DFT results

| formula | case | theory | remark | result |
|---|---|---|---|---|
| Ta(110) with 3.3 Cl per nm² on its terrace | etch step *TaO + *Cl → TaOCl(g) (the Ta is an adatom, and takes Cl from the terrace), 1.23 nm² cell | r2SCAN+rVV10 | - | ZPE correction to Ea -0.02 eV |
| pristine Ru(0001) | C atom (bonded to H, 2 C and Hf; one of 5 alike) of intact adsorbed HfCp(NMe2)3, surface concentration Γ = 0.99 nm⁻² | r2SCAN on r2SCAN+rVV10 geometries | the hole is probably overscreened in this small cell; a charge-transfer final state, so the main line may lie higher | final-state Bader charge of C, including the core-hole charge -1.29 e; Bader electrons gained by the adsorbate upon core-hole creation (overestimates the charge transfer) 0.81 |
| isolated neutral He–Lu atom pair | lowest electronic state found, unrestricted calculation | scalar-relativistic r2SCAN | - | number of unpaired electrons (nα − nβ) at r = 1.2 Å 1; number of unpaired electrons (nα − nβ) at r = 1.3 Å 1; number of unpaired electrons (nα − nβ) at r = 1.4 Å 1; number of unpaired electrons (nα − nβ) at r = 1.5 Å 1; number of unpaired electrons (nα − nβ) at r = 1.6 Å 1; number of unpaired electrons (nα − nβ) at r = 1.8 Å 1 |
| initially pristine α-Al₂O₃(0001) with HBr adsorbed at 7.3 nm⁻² | 1.37 nm^2 surface supercell | r2SCAN+rVV10 | a rebuilt layer, which a real surface needn't reach; from a provisional projection | average ICOHP of the H-O bonds for added H coordinated to 1 O -9.07 eV; mean BO(H–O) by ICOBI, added H bonded to 1 O 0.76 |